Simulation summary

NiAl3 (nickel trialuminide) (space group Pmmm, No. 47) was studied in DFT (r2SCAN), where its lattice constant a equals 2.766 Å, its lattice constant b equals 3.601 Å and its lattice constant c equals 5.529 Å. A substitutional Hg impurity at the Ag site in Rb2AgBr3 (space group Pnma, No. 62) (on 1 of 8 sublattice sites) was studied in DFT-PBEsol (remark: doubtful), where its substitution energy equals 0.7 eV. A substitutional Sb impurity at the Se site (next to 3 Cd and 1 Hg) in Cd4Hg3S5Se2 (space group Cm, No. 8) (on 1 of 6 sublattice sites) was studied in r²SCAN+SOC (remark: doubtful: it includes the strain energy of another functional's geometry), where its substitution energy equals 2.2 eV. Hf5Ti2C7 (space group C2/m, No. 12) was studied in r²SCAN+D3(BJ)-ATM+SOC, where its density of states within about 0.4 eV of the Fermi level equals 0.130 states/eV per atom. Within B3PW91, a neutral native Se interstitial in W2Se3Te (space group Pmm2, No. 25) (24 atoms per supercell) is found to have a computed widest gap near the Fermi level of 1.525 eV and a computed gap between filled and empty levels of 1.525 eV. Within MACE-MPA-0 (machine-learned potential), a substitutional Zr impurity at the Nb site (site 1 of 5) in Nb14ZnSn (space group P4/mmm, No. 123) (on 1 of 28 sublattice sites) is found to have a substitution energy of 0.6 eV. Within HISS+SOC, the (100) surface of MgSe2 (space group C2/m) (9.2 Å film) is found to have an ionization energy of 6.0 eV. The (10-10) facet of Sc2RhGa3 (space group P63/mmc, No. 194) (4.5 Å thick film) was studied in PET-OMat-S (machine-learned potential), where its surface energy equals 1.1 J/m². LaSeS (space group Cm, No. 8) was studied in MACE-MPA-0+D3(BJ) (machine-learned potential), where its volume equals 27 Å³ per atom. A substitutional Al impurity at the Sn site (site 2 of 4) in a sheet of HfSn4SSe9 (12.5% Al doping) was studied in hybrid DFT (HSE06) (remark: doubtful), where its work function equals 6.4 eV. Within hybrid DFT (HSE06), the (100) surface of Zn5S4Te (space group I-4) (13.0 Å film) is found to have a computed smallest direct gap of 2.666 eV. A neutral C interstitial in Cu3Si (tricopper silicide) (space group C2/m, No. 12) (32 atoms per supercell) was studied in DFT (r2SCAN), where its density of states within about 0.4 eV of the Fermi level equals 0.257 states/eV per atom. Within DFT (r2SCAN), Cu4Pd2AuSn (space group Amm2, No. 38) is found to have a volume of 14 Å³ per atom. A neutral vacant N site (site 6 of 6) in TaW3Mo2N6 (space group P3m1, No. 156) (48-atom cell, chemical potentials of the pure elements) was studied in DFT (r2SCAN), where its formation energy equals 1.4 eV. Within hybrid DFT (HSE06), the (11-20) facet of Nb4AlSiC2 (space group P-6m2, No. 187) (4.7 Å thick film) (remark: doubtful: it includes the strain energy of another functional's geometry) is found to have a surface energy of 2.6 J/m². The (010) facet of SrCuMnSe3 (space group P21/m, No. 11) (3.9 Å thick film) was studied in DFT (r2SCAN) (remark: doubtful: so small a gap may close between the k-points), where its computed band gap equals 0.0 eV. Within hybrid DFT (HSE06), the (100) surface of HgZn4S4Se (space group Imm2) (7.8 Å film) is found to have an electron affinity of 3.8 eV. Within DFT-PBEsol, the (11-20) surface of MnFe2Ni (space group P3m1) (7.3 Å film) (remark: doubtful) is found to have a work function of 4.2 eV. A neutral vacant Pd site in BaPd4BiP2 (space group P4/mmm, No. 123) (32-atom cell, chemical potentials of the pure elements) was studied in DFT (LDA) (remark: doubtful: it includes the strain energy of another functional's geometry), where its formation energy equals 1.1 eV. A substitutional P impurity at the C site (next to 6 Ta) in Ta4VC5 (space group I4/mmm, No. 139) (on 1 of 25 sublattice sites) was studied in GAM (remark: doubtful: the cells may differ in a second way, such as a distortion that only some of them made, so their differences needn't come from the stated change), where its density of states within about 0.4 eV of the Fermi level equals 0.411 states/eV per atom. Within SevenNet-l3i5 (machine-learned potential), Sc2ZrZn (space group P4/mmm, No. 123) is found to have a shear modulus (Hill average) of 22.91 GPa, a Young's modulus (Hill average) of 61.34 GPa, an elastic constant C11 of 94.33 GPa, an elastic constant C12 of 42.43 GPa, an elastic constant C13 of 53.57 GPa and an elastic constant C33 of 83.03 GPa. Within hybrid DFT (HSE06), the (110) facet of LiCl (lithium chloride) (space group P42/mnm, No. 136) (11.6 Å thick film) is found to have a surface energy of 0.5 J/m². A substitutional Au impurity at the Zn site in CaZnIn5 (space group P4/mmm, No. 123) (on 1 of 4 sublattice sites) was studied in DFT (r2SCAN), where its lattice constant a equals 4.826 Å, its lattice constant c equals 7.468 Å, its mean distance from the doped site to its 8 nearest neighbours equals 2.884 Å and its change in volume per atom equals -0.176 %. The (11-20) facet of Pt2NiGe4 (space group R-3m, No. 166) (9.8 Å thick film) was studied in hybrid DFT (HSE06) (remark: doubtful: it includes the strain energy of another functional's geometry), where its surface energy equals 1.0 J/m². The (100) facet of BaCa (space group P4/nmm, No. 129) (9.3 Å thick film) was studied in HISS, where its work function equals 2.5 eV. A substitutional Zn impurity at the Pd site (4-fold site) in LaPd2Al2 (space group P4/nmm, No. 129) (on 1 of 16 sublattice sites) was studied in PET-MAD-S 1.6 (machine-learned potential), where its substitution energy equals 0.9 eV. Au4ZnCdSi2Se8 (space group Pm) was studied in DFT-PBEsol (remark: doubtful), where its hole mass (harmonic mean over directions) equals 0.527 m_e. The (110) facet of Ti5Ru3 (space group P4/mmm, No. 123) (6.5 Å thick film) was studied in DFT (LDA) (remark: doubtful: it includes the strain energy of another functional's geometry), where its surface energy equals 2.7 J/m². Within hybrid DFT (HSE06), MnPd4Cu4 (space group I4/mmm, No. 139) (remark: doubtful: it includes the strain energy of another functional's geometry) is found to have a formation energy of -0.3 eV per atom. Within DFT-PBEsol, a (001) film of CaLaSi2 (about 13 Å thick (on the ordered crystal's own axes), with Ge for the outermost Si) is found to have a density of states within about 0.2 eV of the Fermi level of 0.487 states/eV per atom. A free-standing 2D crystal of ZrPt2Se4Te2 (space group Cm, No. 8) (1 ML) was studied in r²SCAN+D3(BJ) (remark: doubtful), where its ionization energy equals 4.9 eV. The (11-20) facet of In3GaAsSb3 (space group R3m, No. 160) (6.7 Å thick film) was studied in DFT-PBEsol, where its ionization energy equals 4.7 eV.